First-principles data

α-quartz SiO2(0001) with 9.7 geminal silanols per nm², etch step (*O)Si(OH)3 + H2O(g) + NH3(g) → *OH + NH3(g) + Si(OH)4(g) (H2O breaking the last Si-O back bond, with NH3 as the proton's relay; once the site has reacted with 1 H2O), 1.44 nm² cell | rev-vdW-DF2//r²SCAN+rVV10 (remark: r2SCAN+rVV10 missed its lab check on barriers; other bonds change too) | reverse barrier (from the adsorbed products) 0.50 eV | overall barrier (largest rise from any state to a later one, desorption included) 2.05 eV
atom of oxygen adsorbed on the GaN(10-10) slab with a single OH bound to each uppermost Ga and a single H bound to each uppermost N, adsorbate surface density 1.01 × 10¹⁸ m⁻² | rev-vdW-DF2//r²SCAN+rVV10 (remark: not checked against measurements; a bond of the surface opens) | adsorption energy (negative if bound) -2.55 eV | adsorption energy (against half a free O2 molecule) 0.53 eV